tetragonal Co3PdNi3 (100) surface (I4mm), 6.3 Å thick; PBEsol; net moment 1.1 μB/atom
RbO8 (C2/m), (100) surface, 7.0 Å film; r²SCAN; work function 5.1 eV
cubic Mg2RuH6 (111) surface (Fm-3m), 15.2 Å thick; r²SCAN; ionization energy 5.5 eV
Ni6ZnSn (P-6m2), Ag substituting for Ni (site 2 of 2), 1 in 18; LDA (remark: doubtful); spin polarisation near the Fermi level -7.86 %; net spin moment of the cell 1.313 μB
trigonal ordered Ga0.5Al1.5NP (P3m1); PBEsol (remark: without LO-TO splitting); top optical phonon 684 cm-1
tetragonal AlBAs2 (100) surface (P-4m2), 12.8 Å thick; r²SCAN; mean distance to the nearest neighbour 2.212 Å; distance between the film's outermost nuclei 11.99 Å; shortest distance between two atoms 2.008 Å
tetragonal ScGe2TaO8 (I-4m2), chlorine-on-oxygen substitution (site 1 of 2), 1 out of 32; HSE06; theoretical widest gap near the Fermi level 2.555 eV; theoretical gap between filled and empty levels 1.751 eV; net spin moment of the cell 1 μB; largest spin moment on one atom 0.131 μB
monoclinic Zr2Ta2WC5 (100) surface (C2/m), 4.6 Å thick; PET-MAD-S 1.6 (machine-learned potential); surface energy 3.8 J/m2